r2SCAN run on one excess Mo atom in amorphous Si-rich silicon nitride (SiN) hydrogenated to 13 at.% H, charge state q = +3, electron chemical potential at midgap, average over the cells' most stable sites (remark: not checked against measurements; the glass is a bond-switching model; charge or spin leaves the guest in some cells; an electronic state is unsure) finished: E_sol (ref. bulk Mo) = 5.59 eV, E_sol (ref. free Mo atom) = -0.02 eV
DD-PBE0 on HSE06 geometries run on wurtzite GaN (space group No. 186), Ge-on-N substitution, charge +2, spin 3/2, about C3v symmetry, nucleus: N with 4 Ga at 1.90 to 1.97 Å, 3.2 Å from the atom with the most spin, mean of 3 alike finished: a_iso(¹⁴N) = 3.49 MHz, nitrogen-14 anisotropic hyperfine parameter (A∥ − a)/2 = 1.61 MHz, ¹⁴N nuclear quadrupole coupling constant = 0.56 MHz, N↑ − N↓ in the atom's Voronoi cell = 0.089 electrons
r²SCAN+rVV10 run on Hf adatom on freestanding monolayer 1T-PtSe2 (remark: the same atoms are lower as another defect; not checked against measurements) finished: neutral defect formation energy (hcp hafnium reference) = -0.13 eV
B3LYP-D4/C-PCM run on third intermediate in the aqueous cleavage of the Ge-Ge bond of GeH2(OH)-GeH3 (a cluster model of germanium) by F⁻, 3 further explicit waters, etchant at 1 mol/L, associative path; at this point: with the bond broken and a new group on the center finished: Ge–Ge_LG distance (LG: leaving group) = 4.248 Å, Ge–F distance to the incoming group = 1.849 Å, ∠(new ligand–central atom–leaving group) = 125 °